| crystal | system | method | remark | principal ¹⁴N hyperfine value (smallest in size) [MHz] | principal ¹⁴N hyperfine value (middle in size) [MHz] | principal ¹⁴N hyperfine value (largest in size) [MHz] | core-polarization part of the isotropic ¹⁴N hyperfine coupling [MHz] |
|---|---|---|---|---|---|---|---|
| hexagonal BN | V_{B}–C_{B}, at the measured lattice, charge 0, spin 1, about Cs symmetry, nucleus: N with 1 C at 1.30 Å and 1 B at 1.45 Å, 2.77 Å from the atom with the most spin | HSE06 | not fully relaxed | 31.6 | 32.6 | 48.7 | -5.23 |
| β-Si₃N₄ | Rh_{Si} center, charge 0, spin 1/2, about Cs symmetry, nucleus: N with 3 Si at 1.72 Å, 4.41 Å from the atom with the most spin | HSE06 | - | 2.99 | 3.07 | 5.94 | -0.87 |
| α-Al₂O₃ | Si_{Al}–N_{O}, charge +1, spin 1/2, about C1 symmetry, nucleus: N with 1 Si at 1.80 Å and 3 Al at 1.93 to 2.16 Å, part of the defect and with the most spin | HSE06 | - | -16.1 | -16.2 | 100 | -38.1 |
| wurtzite AlN | Si_{Al}–Hf_{Al}, charge -1, spin 1/2, about Cs symmetry, nucleus: N with 3 Al at 1.86 to 1.89 Å and 1 Hf at 2.11 Å, 2.11 Å from the atom with the most spin, mean of 2 alike | HSE06 | - | 0.18 | 0.42 | 4.58 | -0.91 |
| hexagonal GaN | Irᵢ center, charge 0, spin 1/2, about Cs symmetry, nucleus: N with 3 Ga at 1.88 to 2.02 Å and 1 Ir at 1.99 Å, 1.99 Å from the atom with the most spin, mean of 2 alike | HSE06 | - | -1.83 | -2.15 | 27.7 | -9.70 |